[DFT-PBEsol] aluminum nitride in F-43m, shear plane (111), shear direction [1-10], remaining stresses zero (remark: the same calculation in r2SCAN missed its lab check): τ_ideal (true shear stress, first peak) = 12.1 GPa
[DFT (r2SCAN)] tantalum carbide in Fm-3m, shear plane (110), shear direction [1-10], remaining stresses zero (remark: this method missed its lab check; in r2SCAN an instability sets in before the peak): τ_ideal (true shear stress, first peak) = 38.5 GPa, theoretical strength as a fraction of the shear modulus (τth/μ) = 0.115
[RPBE] tantalum disilicide in P6222, C40 structure, (0001)[01-10] shear, all other stress components relaxed (remark: the same calculation in r2SCAN missed its lab check): τ_ideal (true shear stress, first peak) = 18.8 GPa
[RPBE] InP in F-43m, ordered alloy with Be on 1 of 8 In sites, neutral In7BeP8 cell of symmetry F-43m, in shear on (111) along [11-2], other stresses relaxed (remark: not checked against measurements; earlier instabilities weren't tested; the crystal gives way abruptly): τ_ideal (true shear stress, first peak) = 4.55 GPa, engineering shear strain at peak shear stress = 38.5 %
[RPBE] dimolybdenum carbide in Pbcn, isotypic with ζ-Fe2N, a < c < b, shear on (100) toward [001], fully relaxed except for the applied shear (remark: the same calculation in r2SCAN missed its lab check): τ_ideal (true shear stress, first peak) = 20.2 GPa
[RPBE] TaAl3 in I4/mmm, D022 structure, under a constant hydrostatic tension of 2 GPa, in shear on (001) along [010], other stresses relaxed, stress and strain counted from the hydrostatic state (remark: not checked against measurements; in r2SCAN an instability sets in before the peak): τ_ideal (true shear stress, first peak) = 14.9 GPa, engineering shear strain at peak shear stress = 28 %
[RPBE] cadmium sulphide in P63mc, wurtzite, (10-10)[-12-10] shear, all other stress components relaxed (remark: the same calculation in r2SCAN missed its lab check): τ_ideal (true shear stress, first peak) = 3.11 GPa
[RPBE] rhodium aluminide in Pm-3m, shear plane (110), shear direction [1-11], remaining stresses zero (remark: the same calculation in r2SCAN missed its lab check): τ_ideal (true shear stress, first peak) = 12.1 GPa
[RPBE] vanadium trialuminide in I4/mmm, D0₂₂, shear (010)/[100], all other stress components relaxed (remark: the same calculation in r2SCAN missed its lab check): τ_ideal (true shear stress, first peak) = 20.9 GPa
[DFT (r2SCAN)] GaSb in F-43m, under a constant hydrostatic pressure of 8 GPa, in shear on (111) along [11-2], other stresses relaxed, stress and strain counted from the hydrostatic state (remark: not checked against measurements): τ_ideal (true shear stress, first peak) = 3.23 GPa, engineering shear strain at peak shear stress = 21 %
[DFT (r2SCAN)] zirconium dioxide in P21/c, baddeleyite type, a < b < c, β = 99°, shear plane (110), shear direction [001], all other σij = 0 (remark: this method missed its lab check; the crystal gives way abruptly): τ_ideal (true shear stress, first peak) = 9.63 GPa